Q: What does GLLB-SC give for BaPSe3 (No. 14)?
A: The hole eff. mass (directional harmonic avg.) is 1.252 mₑ.

Task: estimate the PET-MAD-S 1.6 (machine-learned potential) result for a sheet of AgP2BiSe6 (+1.5% biaxial strain in its plane).
Answer: strain energy per atom 2.774 meV per atom and avg. in-plane σ_2D (tension > 0) 0.743 N/m

Task: estimate the PET-OMat-S (machine-learned potential) result for AlFeMnAs (No. 4) (remark: without LO-TO splitting).
Answer: highest optical phonon frequency at Γ 378 cm-1

Task: estimate the PBE result for SiGe (No. 194).
Answer: atomic volume 18 Å^3/atom

Task: estimate the PBEsol result for sinoite (Si2N2O) ((100) biaxial strain, ε = +2%).
Answer: hole eff. mass (directional harmonic avg.) 2.241 mₑ, strain energy per atom 8.177 meV per atom and avg. in-plane stress (+ = tension) 5.683 GPa

Q: What does SevenNet-0 (machine-learned potential) give for PbBaF2Br2 (No. 166)?
A: The c44 is 5.36 GPa.

Q: What does PET-OMAD-S (machine-learned potential) give for KNaAl2Te4 (I422)?
A: The atomic volume is 30 Å^3/atom.

Task: estimate the PBE result for Cd5S3Se2 (No. 8) ((001) biaxial strain, ε = +1.5%).
Answer: hole eff. mass (directional harmonic avg.) 0.229 mₑ, strain energy per atom 2.242 meV per atom and avg. in-plane stress (+ = tension) 0.869 GPa